| Crystal | Symmetry | System | Method | Remark | Result |
|---|---|---|---|---|---|
| near-surface H diffusion into the Si-terminated CoSi2(111) slab | - | H overlayer of areal density 10.1 nm⁻² (5 atoms per cell), most weakly held atom penetrating from its optimal site no more than 2.58 Å beneath the surface to its optimal site 2.58 to 5.16 Å beneath it, remainder left adsorbed | BEEF-vdW on rescaled rev-vdW-DF2 geometries | not checked against measurements; the thin clean slab is slightly more stable with its upper planes slid | overall barrier (without zero-point energy) 0.19 eV |
| Sc-covered Al3Sc(111) surface with Al/Sc termination (atomic Sc adlayer) | - | periodic surface cell of 1.16 square nanometres | rev-vdW-DF2 | not checked against measurements; at best metastable in rev-vdW-DF2; lies above a mixture of thinner and denser layers in rev-vdW-DF2; the program warned about an electronic state | mean formation energy per adsorbate (12.1 per nm², against Sc(s)) 0.17 eV |
| W | Im-3m | F migration by the interstitial mechanism, under 1 bar each of HF and H2, as if the solution stayed dilute and no compound formed | RPBE + harmonic transition-state theory on rescaled r²SCAN geometries and vibrations | not checked against measurements | log10 of the permeability in atoms/(m s) (100 °C) -67.4; log10 of the permeability in atoms/(m s) (400 °C) -29.6; log10 of the permeability in atoms/(m s) (800 °C) -12.0 |
| clean monoclinic HfO2(-111) surface | - | band of the Mo-Cl stretch of Cl bonded to Mo (one mode per cell) at the reacting site after the step MoO2Cl2 → MoO2Cl* + Cl*, slab model with a cell area of 1.3 nm² | r²SCAN+rVV10 | such values missed their lab check in r2SCAN+rVV10; the product may have lower forms | harmonic wavenumber 414 cm-1 |
| aqueous conversion of [MoO2(C2O4)(H2O)2] (distorted octahedral, singlet, ligand bound by 2 carboxyl O) to [MoO2(C2HO4)(OH)(H2O)] (octahedral, singlet, ligand bound by 2 carboxyl O, protonated at carboxyl O) | - | balanced by liquid water; ligand, in any protonation state: oxalate | LC-ωPBE-D3(BJ)/SMD//B3LYP-D4 with no outer waters | not checked against measurements | standard Gibbs energy change at 25 °C -7.3 kJ/mol |
| low-density non-crystalline InGaZnO4 (mass density 5.53 g/cm³) | - | O atom (of a hydroxyl; neighbours In at 2.09 Å (which has 5 O), In at 2.14 Å (6 O), In at 2.52 Å (7 O); H at 0.996 Å; 1.0 Å from the defect) at interstitial H (charge +1; as a hydroxyl; nearest metals Zn at 2.5 Å, In at 2.6 Å, In at 2.6 Å, In at 2.7 Å and Ga at 2.9 Å), broadened by 1 eV, energy scale aligned to the experimental peak of ZnO | r²SCAN with a full core hole | not checked against measurements; a learned potential made the glass | peak cross-section of the O K-edge absorption (1st of 2 peaks) 0.67 Mb; peak cross-section of the O K-edge absorption (2nd of 2 peaks) 1.42 Mb |
| Si-doped t-HfO2 (P42/nmc, 6.25% Si on cation sites) | - | on a (111) polar-phase template at -3% epitaxial strain, in its own energetically favored orientation, one Hf30Si2O64 quasirandom configuration | r²SCAN+rVV10 | the tetragonal cell is distorted, and is tetragonal only on average | mean Bader charge of Si 3.31 e; mean Bader charge of Hf 2.73 e; mean Bader charge of O -1.38 e |
| CCHC on Ru(0001) | - | - | r²SCAN+rVV10//rev-vdW-DF2 | the same calculation in rev-vdW-DF2 missed its lab check | formation energy (against CH4(g) and H2(g)) 3.60 eV |
| Ge | - | Se at a substitutional site (Se_Ge), charge-neutral | hybrid DFT (HSE06) | rough, as its electronic state depends on the k-points; the force constants are rough | stretching force constant between Se and Ge (the 4 nearest Ge) 2.6 eV/Å² |
| surface reaction AlF2_ads → AlF_ads + F_ads on single-crystal Mo(110) | - | - | rev-vdW-DF2 | this method missed its lab check | activation barrier from the adsorbed reactant 0.50 eV |
| HfF4(100) with one added HfF4 unit | - | reaction HfI* + 3 F* → HfF3I(g) at the added Hf atom (originally bonded to 6 F), 1.52 nm² cell | RPBE//r²SCAN+rVV10 | not checked against measurements | desorption energy of the etch product -0.24 eV |
| dimerized Si(100) (2×1) fully covered by NH2/H pairs, one per dimer, with the NH2 groups in line along one side of the row | - | Si atom (bonded to H and 3 Cl, and to N of the surface) of intact adsorbed SiHCl3, coverage = 0.85/nm2 | r²SCAN ΔSCF on r²SCAN+rVV10 geometries | its lab check passed, but had no case like this | core-level Si 2p3/2 binding energy (from the vacuum level of the adsorbate-free surface, calibrated to one measured line) 106.68 eV; core-level Si 2p3/2 binding-energy shift (relative to the substrate's own line) 3.43 eV; initial-state part of the Si 2p3/2 shift (relative to the substrate's own line) 2.08 eV; final-state (screening) part of the Si 2p3/2 shift (relative to the substrate's own line) 1.35 eV |
| Si-Ge bond breaking by HF2⁻(aq) in SiGe modeled as a Si(GeH3)3-GeH3 cluster | - | associative attack at 1 molar etchant, with 3 more water molecules included explicitly | r²SCAN-D4/SMD//B3LYP-D4 | this method missed its lab check; ωB97M-V's barriers for Ge and SiGe are far above those from measured etch rates | Gibbs energy barrier at 25 °C (largest rise from the reactants or any minimum reached first) 104.4 kJ/mol; log10 of the Eyring rate per bond in s⁻¹ (25 °C, 1 mol/L of etchant) -5.5 |
| breaking of the germanium–germanium bond in Ge(GeH3)(OH)2-GeH3 (a molecular model of germanium) by the OH⁻ anion with the N(CH3)4⁺ cation in water | - | 3 more waters included explicitly, 1 mol dm⁻³ etchant with its components already associated, proceeds associatively | PBE0-D3(BJ)/SMD//B3LYP-D4 | this method missed its lab check; ωB97M-V's barriers for Ge and SiGe are far above those from measured etch rates | Gibbs energy barrier at 25 °C (largest rise from the reactants or any minimum reached first) 61.4 kJ/mol; log10 of the Eyring rate per bond in s⁻¹ (25 °C, 1 mol/L of preassociated etchant) 2.0 |
| gas-phase dissociation BCl2(NMe2)⁻ → BCl(NMe2)⁻ + Cl | - | - | ωB97M-V//ωB97X-D3(BJ) | not checked against measurements; the ion is at best metastable; a dipole-bound anion wouldn't show in this basis | dissociation energy at 0 K 3.91 eV |
| gaseous MoCl(NH2) | - | name: amidochloromolybdenum | ωB97M-V//ωB97X-D3(BJ) | not checked against measurements; a ground state's spin is unsure | adiabatic electron affinity 1.13 eV; anion vertical detachment energy 1.60 eV |